Computed values

Task: estimate the GGA-PBEsol result for W3MoS4Te4 (Pm) (+1% uniaxial strain along [010]).
Answer: near-Fermi-level density of states (DOS, window half-width ≈ 0.4 eV) 0.321 states/eV per atom

Task: estimate the r²SCAN result for trigonal Co5Ir5Ru2 (P3m1) (-2.25% biaxial strain in the (0001) plane).
Answer: near-Fermi-level density of states (DOS, window half-width ≈ 0.4 eV) 0.943 states/eV per atom, near-E_F spin polarization -6.92 % and maximum site-projected spin moment 2.060 Bohr magnetons

Q: What does SCAN give for L12 ZnPt3 (Pm-3m)?
A: The near-Fermi-level density of states (DOS, window half-width ≈ 0.4 eV) is 0.667 states/eV per atom.

Task: estimate the LAK result for hexagonal TiTaN2 (P-6).
Answer: near-Fermi-level density of states (DOS, window half-width ≈ 0.4 eV) 0.333 states/eV per atom